crystal & system & method & remark & result \\
\hline
unsupported 5-cation-layer HfO$_2$ (101) slab cleaved from the tetragonal P42/nmc phase & Miller indices referred to a 3.6 × 3.6 × 5.2 Å cell, NH substituted for O, 4 per 45 Å² surface cell on each side & r2SCAN+rVV10 & not checked against measurements; it may have no barrier to the lower form; only metastable & d_1,2 (cation layers numbered from the surface, mean of both surfaces) 2.896 Å; d_2,3 (cation layers numbered from the surface, mean of both surfaces) 2.924 Å \\
unsupported 6-cation-layer ZrO$_2$ (100) slab cleaved from the antipolar Pbca phase & Miller indices referred to a 10.1 × 5.3 × 5.1 Å cell, under -1.5% biaxial strain, clean surfaces & r2SCAN+rVV10 & not checked against measurements & d_1,2 (cation layers numbered from the surface, mean of both surfaces) 2.322 Å; d_2,3 (cation layers numbered from the surface, mean of both surfaces) 2.738 Å; d_3,4 (cation layers numbered from the surface, mean of both surfaces) 2.362 Å \\
vacuum-separated Hf$_{0.5}$Zr$_{0.5}$O$_2$ (111) slab containing 5 cation planes and constructed from the non-centrosymmetric orthorhombic structure (space group Pca2_1) & 3 F⁻ added at the positive polar surface and 3 F replacing O at the negative one per 91 Å², 1×2 in-plane supercell, polar c axis, Hf planes alternating with Zr planes & r2SCAN+rVV10 & not checked against measurements & separation of cation layers 1 and 2 (layer 1 at the face with positive polarization charge) 2.918 Å; separation of cation layers 2 and 3 (layer 1 at the face with positive polarization charge) 2.912 Å; separation of cation layers 3 and 4 (layer 1 at the face with positive polarization charge) 2.937 Å; separation of cation layers 4 and 5 (layer 1 at the face with positive polarization charge) 2.939 Å \\
unsupported (101) thin film of I41/amd anatase TiO$_2$ with a thickness of 6 metal-atom layers & 2×1 surface cell, no adsorbates & r2SCAN+rVV10 & not checked against measurements & d_1,2 (cation layers numbered from the surface, mean of both surfaces) 3.519 Å; d_2,3 (cation layers numbered from the surface, mean of both surfaces) 3.498 Å; d_3,4 (cation layers numbered from the surface, mean of both surfaces) 3.498 Å \\